Calculated properties

## GeSb2P2I2 (R3m)
PET-MAD-S 1.6 (machine-learned potential) results
wavenumber of the lowest-lying optical phonon at the Brillouin zone centre (negative if imaginary): -41.80 cm⁻¹

## half-Heusler NiVSb
SevenNet-l3i5 (machine-learned potential) results
v$_{L}$ (polycrystal): 4.919 km s⁻¹
v$_{t}$ (polycrystal): 2.381 km s⁻¹
Debye temperature (elastic): 309.0 K

## monoclinic Co$_{3}$K$_{2}$O$_{4}$ (C2/c, monoclinic)
PBE+U results
maximum atom-resolved spin moment: 2.630 Bohr magnetons

## cubic Zn$_{3}$Zr (Pm$\bar{3}$m, cubic)
SevenNet-0 (machine-learned potential) results
wavenumber of the lowest-lying optical phonon at the Brillouin zone centre (negative if imaginary): 92.99 cm⁻¹